DFT results

Crystal & Case & Method & Remark & E_vac − E_VBM [eV] \\
\hline
WS2 (tungsten(IV) sulfide) & two-dimensional crystal, under an in-plane biaxial strain of +1% & GGA-PBE & - & 5.66 \\
TiBr2 & sheet & GGA-PBEsol & - & 4.33 \\
Bi2Se2Te & sheet & rSCAN & doubtful & 6.25 \\
Hf2 Pt2 S5 Se3 & two-dimensional crystal, under an in-plane biaxial strain of +1.5% & r2SCAN+rVV10 & - & 6.10 \\
ordered MgI1.25Br0.75 & two-dimensional crystal, under an in-plane biaxial strain of +1.5% & GGA-PBEsol & - & 6.55 \\
VReSe2S2 & sheet & GGA-PBEsol & doubtful & 5.41 \\
Bi1 S6 Sb3 & two-dimensional crystal, under an in-plane biaxial strain of -0.8% & PBE+D3(BJ) & - & 5.83 \\
Br1 I1 Ni1 & two-dimensional crystal & GGA-PBEsol & doubtful & 4.90 \\
Mo1 Re2 S5 Se1 & two-dimensional crystal & WC & doubtful & 4.77 \\
TlI (thallium monoiodide) & two-dimensional crystal, under an in-plane biaxial strain of +3% & GGA-PBE & - & 5.55 \\
Bi2 In2 Se1 Te5 & two-dimensional crystal & HSE & doubtful & 5.55 \\
S8 Sn1 Zr3 & two-dimensional crystal & GGA-PBE & - & 6.58 \\